[DFT-PBE] Ni3S2, (10-11)-cut slab, approx. thickness 12 Å, Al instead of the outermost Ni: average nearest-neighbor distance = 2.238 Å, out-of-plane distance between the outermost atoms = 11.95 Å, distance from a substituted site to the nearest host atom in the film = 2.332 Å
[DFT-PBE] (110)-oriented L10 NiAu surface, slab thickness = 10.4 Å: vacuum work function = 5.10 eV